First-principles data

When an O atom (bonded to 1 In and 2 Ga at 1.82 to 2.27 Å) in amorphous InGaZnO4 of low density (4.75 g/cm³) (defect-free, quenched sample 5) is calculated with r²SCAN (remark: such values missed their lab check; a learned potential made the glass), the electric quadrupole coupling constant C_Q of the O-17 nucleus is 4.61 MHz and the asymmetry parameter η of the electric field gradient tensor is 0.71.